Simulation summary

β-Si3N4(0001) surface with 6.0 OH and 6.0 NH groups per nm², In atom (bonded to 3 C, and to O of the surface) of intact adsorbed InMe3, adsorbed at an areal density of 0.67/nm²; PBEsol ΔSCF on r²SCAN+rVV10 geometries (remark: not checked against measurements; the surface is metastable, as it has a lower form); ΔBE(In 3d5/2) vs. In bonded to 3 C in InMe3(g): -1.02 eV
α-cristobalite SiO2(101) with 4.9 OCH3 per nm², In atom (in C2H6In; bonded to 2 C, and to O of the surface) of reacted InMe3 (split into C2H6In (on O) and C2H6 (with CH3 from the slab, with no bond to the surface)), coverage 0.61 per nm²; r²SCAN ΔSCF on r²SCAN+rVV10 geometries (remark: not checked against measurements; other products may be lower); ΔBE(In 3d5/2) vs. In bonded to 3 C in InMe3(g): -0.92 eV; initial-state core-level binding-energy shift of In 3d5/2 relative to In bonded to 3 C in TMI gas: -0.16 eV; core-hole screening contribution to the In 3d5/2 BE shift, referenced to In bonded to 3 C in gaseous TMI: -0.76 eV